formula & case & theory & remark & result \\
\hline
the reaction Al(C2H5)3F* → Al(C2H5)2F* + C2H5* on Al-terminated γ-TiAl(110) & - & rev-vdW-DF2 & - & d$_{TS}$(Al-C), breaking bond 2.11 Å; absolute value of the transition-state imaginary frequency, frozen slab 23 1/cm; Bader charge on the adsorbate in the transition state (net) -1.05 e; ZPE correction to the forward barrier 0.00 eV \\
surface reaction Al(CH$_3$)$_2$ClF_ads → Al(CH$_3$)ClF_ads + CH$_3$_ads on Al$_3$Ti(110), Al termination & - & rev-vdW-DF2 & - & d$_{TS}$(Al-C), breaking bond 2.30 Å; absolute value of the transition-state imaginary frequency, frozen slab 58 1/cm; Bader charge on the adsorbate in the transition state (net) -1.10 e; ZPE correction to the forward barrier 0.00 eV \\
formation of Al(CH$_3$CH(CH$_2$)CH$_3$)(Cp)* and CH$_3$CH(CH$_2$)CH$_3$* from Al(CH$_3$CH(CH$_2$)CH$_3$)2(Cp)* on RhAl(110) terminated by both Al and Rh atoms & - & rev-vdW-DF2 & - & d$_{TS}$(Al-C), breaking bond 3.42 Å; absolute value of the transition-state imaginary frequency, frozen slab 20 1/cm; Bader charge on the adsorbate in the transition state (net) -0.15 e; ZPE correction to the forward barrier 0.03 eV \\
AlH(CH$_3$)$_2$Cl* dissociation into AlH(CH$_3$)Cl* and CH$_3$* on the Al/Sc-terminated Al$_3$Sc(111) surface & - & rev-vdW-DF2 & - & d$_{TS}$(Al-C), breaking bond 2.13 Å; absolute value of the transition-state imaginary frequency, frozen slab 92 1/cm; Bader charge on the adsorbate in the transition state (net) -0.96 e; ZPE correction to the forward barrier -0.01 eV \\
reaction Al(CH3CH(CH2)CH3)2(acac)* → Al(CH3CH(CH2)CH3)(acac)* + CH3CH(CH2)CH3* on Al-terminated RuAl(100) & acac: acetylacetonate & rev-vdW-DF2 & - & d$_{TS}$(Al-C), breaking bond 2.18 Å; absolute value of the transition-state imaginary frequency, frozen slab 37 1/cm; Bader charge on the adsorbate in the transition state (net) -2.00 e; ZPE correction to the forward barrier 0.00 eV \\
reaction Al(acac)(CH3)* → Al(acac)* + CH3* on Mo(110) & acac: acetylacetonate & rev-vdW-DF2 & - & d$_{TS}$(Al-C), breaking bond 2.62 Å; absolute value of the transition-state imaginary frequency, frozen slab 149 1/cm; Bader charge on the adsorbate in the transition state (net) -1.25 e; ZPE correction to the forward barrier -0.07 eV \\
step Al(CH$_3$CH(CH$_2$)CH$_3$)(CH$_2$CHCH$_2$)* → Al(CH$_2$CHCH$_2$)* + CH$_3$CH(CH$_2$)CH$_3$* on the Al/Ir-terminated IrAl(110) surface & - & rev-vdW-DF2 & - & d$_{TS}$(Al-C), breaking bond 2.98 Å; absolute value of the transition-state imaginary frequency, frozen slab 26 1/cm; Bader charge on the adsorbate in the transition state (net) 0.62 e; ZPE correction to the forward barrier -0.02 eV \\
surface reaction Al(C$_2$H$_5$)I_ads → AlI_ads + C$_2$H$_5$_ads on Al$_3$Ta(110), Al termination & - & rev-vdW-DF2 & the saddle has no imaginary mode on a rigid slab & d$_{TS}$(Al-C), breaking bond 3.49 Å; Bader charge on the adsorbate in the transition state (net) -1.02 e; ZPE correction to the forward barrier -0.02 eV \\
reaction Al(C2H5)(Cp)* → Al(Cp)* + C2H5* on Al/Ni-terminated NiAl(110) & - & rev-vdW-DF2 & - & d$_{TS}$(Al-C), breaking bond 2.66 Å; absolute value of the transition-state imaginary frequency, frozen slab 94 1/cm; Bader charge on the adsorbate in the transition state (net) 0.09 e; ZPE correction to the forward barrier 0.02 eV \\
the reaction Al(CH3)3I* → Al(CH3)2I* + CH3* on Cu(111) & - & rev-vdW-DF2 & - & d$_{TS}$(Al-C), breaking bond 3.35 Å; absolute value of the transition-state imaginary frequency, frozen slab 28 1/cm; Bader charge on the adsorbate in the transition state (net) -0.26 e; ZPE correction to the forward barrier 0.01 eV \\
Al(CH$_3$)$_2$Cl* dissociation into Al(CH$_3$)Cl* and CH$_3$* on the Al/Co-terminated CoAl(110) surface & - & rev-vdW-DF2 & it probably has a faster way to split & d$_{TS}$(Al-C), breaking bond 2.27 Å; absolute value of the transition-state imaginary frequency, frozen slab 89 1/cm; Bader charge on the adsorbate in the transition state (net) -0.10 e; ZPE correction to the forward barrier -0.03 eV \\
the reaction Al(CH3CH(CH2)CH3)2* → Al(CH3CH(CH2)CH3)* + CH3CH(CH2)CH3* on Al-terminated θ-CuAl2(001) & - & rev-vdW-DF2 & - & d$_{TS}$(Al-C), breaking bond 2.84 Å; absolute value of the transition-state imaginary frequency, frozen slab 23 1/cm; Bader charge on the adsorbate in the transition state (net) -0.31 e; ZPE correction to the forward barrier 0.00 eV \\